Calculated properties

[GGA-PBE] PtNiGeSi [P4mm], +3% biaxial strain in the (010) plane: c = 5.150 Å, ρ_calc = 10.24 g/cc, average nearest-neighbor distance ⟨dNN⟩ = 2.498 Å, smallest first-neighbour distance of germanium = 2.490 Å, maximum distance from Ge to its first-shell neighbors = 2.593 Å, strain perpendicular to the (010) plane = -4.520 %